Task: estimate the r2SCAN result for W3MoO12 in I4mm (remark: doubtful).
Answer: electron effective mass 0.27 m0

Task: estimate the PBEsol result for Al3AsSb2 in P3m1 (-1% biaxial strain in the (10-10) plane).
Answer: electron effective mass 0.11 m0

Q: What does PBE give for α-sodium hydroxide (-1.5% uniaxial strain along [100], other dimensions held)?
A: The electron effective mass is 0.50 m0.

Task: estimate the LDA result for WMo3Se3Te5 in P3m1 (+3.38% shear strain between [1-100] and [0001]).
Answer: electron effective mass 0.47 m0

Task: estimate the r2SCAN result for silicon pyrophosphate in P6_3/m.
Answer: electron effective mass 0.52 m0

Task: estimate the PBE result for vacancy-ordered double perovskite cesium tellurium chloride (-0.8% uniaxial strain along [110]) (remark: doubtful).
Answer: electron effective mass 0.74 m0

Task: estimate the PBEsol result for C6PbSi5 in Cm.
Answer: electron effective mass 0.32 m0

Q: What does PBE+D3 give for Li2PbGeS4 in I-4?
A: The electron effective mass is 0.93 m0.

In the lab, Si3N4 (amorphous) shows an electron mass of 0.5 m_e (film, approximate value).
Task: estimate the PBEsol result for beta-silicon nitride in P6_3/m (+0.5% biaxial strain in the (0001) plane) (remark: doubtful).
Answer: electron effective mass 0.50 m0

Task: estimate the LDA result for tin monoxide in Pmn2_1.
Answer: electron effective mass 0.29 m0

Task: estimate the PBE result for Cs2I6PbSn in P4/m (-1.2% biaxial strain in the (001) plane).
Answer: electron effective mass 0.13 m0

In experiments on TiO2 (anatase, I41/amd), the electron mass is 1 m_e (smallest effective mass, slightly oxygen-deficient).
Q: What does r2SCAN give for fluorite TiO2 in Fm-3m?
A: The electron effective mass is 0.81 m0.

Q: What does r2SCAN give for AgAuO in Cmme?
A: The electron effective mass is 0.49 m0.

Task: estimate the LDA result for Br4LiSc in Cmmm (remark: doubtful).
Answer: electron effective mass 1.32 m0

Task: estimate the GLLB-SC result for AlB2InN4 in Pm (+3% biaxial strain in the (010) plane).
Answer: electron effective mass 0.33 m0

Task: estimate the PBEsol+U result for GeO8SnTi2 in P3.
Answer: electron effective mass 1.70 m0

Q: What does LDA give for low-temperature lithium arsenate (-1.2% uniaxial strain along [001])?
A: The electron effective mass is 0.60 m0.

Q: What does r2SCAN give for Ba4O15PbTi5 in P4/mmm?
A: The electron effective mass is 0.67 m0.

Task: estimate the r²SCAN+rVV10 result for BN in Fmm2 (+2.4% uniaxial strain along [100], other dimensions held).
Answer: electron effective mass 0.47 m0

Experimentally, unstrained GaSe (hexagonal, P63/mmc) has an electron mass of 1.6 m_e (along c).
Task: estimate the PBE+D3(BJ) result for 2H β-gallium selenide (-1.2% biaxial strain in the (0001) plane) (remark: doubtful).
Answer: electron effective mass 0.34 m0

Task: estimate the MS2 result for ordered Ga0.75Al0.25As in Pmm2 (-1% biaxial strain in the (100) plane) (remark: doubtful).
Answer: electron effective mass 0.16 m0

Task: estimate the r2SCAN result for ordered W0.5Mo0.5O3 in Imma (remark: doubtful).
Answer: electron effective mass 0.26 m0

Task: estimate the PBE result for ordered In0.75Ga0.25P in Pm.
Answer: electron effective mass 0.06 m0

Task: estimate the AM05 result for Cu3PS3 in R3c.
Answer: electron effective mass 0.48 m0